orthorhombic MgZn₂S₃ (Cmc2₁) | r²SCAN | lowest optical phonon at the zone centre (negative if imaginary): 74.81 cm⁻¹ | mean electronic relative permittivity: 4.766 | long-wavelength refractive index (mean over directions): 2.183
cubic NiInGe (F4̄3m) | optB88-vdW | bulk modulus: 88 GPa
Rb3ClBr2 (P-3m1) | rSCAN | calculated smallest direct gap: 4.913 eV
monoclinic KNa₂POS₃ (Cm), (001)-plane biaxial strain: +4.5% | r²SCAN | longest distance from O to its first shell of neighbours: 1.531 Å | strain normal to the (001) plane: -7.986 %
cubic Au₂TiAl (Fm3̄m), in the Zr₂TiAl lattice | r²SCAN | lowest optical phonon at the zone centre (negative if imaginary): 16.72 cm⁻¹
orthorhombic TaMo₅ (Cmmm) | r²SCAN (remark: without LO-TO splitting) | highest zone-center phonon frequency: 276 cm⁻¹
Cd2STe (Pmn21), at 1 GPa | HSE (remark: without LO-TO splitting) | highest zone-center phonon frequency: 274 cm⁻¹
orthorhombic Rb₂SnBrI₃ (Immm) | DD-r2SCANH+SOC | calculated smallest direct gap: 1.418 eV
orthorhombic Al₃PAsSb (C222₁), under 1.5 GPa pressure | GGA-PBEsol | calculated band gap: 1.10 eV
orthorhombic MoAs (molybdenum monoarsenide) (Cmcm) | HSE12 | density of states within about 0.2 eV of the Fermi level: 0.695 states/eV per atom | mean Fermi velocity: 4.930 10⁵ m/s
rhombohedral YInCO (R3̄m) | HSEsol | calculated smallest direct gap: 1.240 eV
cubic ScYIr₄ (F4̄3m) | GGA-PBEsol | volume: 17.0 Å³ per atom